First-principles data

crystal, symmetry, system, theory, result
CaC2-type BaO2, -, "start: r²SCAN, carriers: holes", G₀W₀@r²SCAN, "mh* (G0W0, lightest direction) 1.34 m_e; mh* (G0W0, heaviest direction) 5.73 m_e; assured hole DOS mass mdh from single-shot GW 3.53 m_e; G₀W₀ valence-band complexity factor 1.8; assured hole complexity factor (G0W0) 1.8"
Pd3P2S8, "P-3m1, No. 164", "start: r²SCAN, carriers: holes", G₀W₀@r²SCAN, "mh* (G0W0, lightest direction) 2.11 m_e; assured hole DOS mass mdh from single-shot GW 3.06 m_e; G₀W₀ valence-band complexity factor 1.3; assured hole complexity factor (G0W0) 1.3"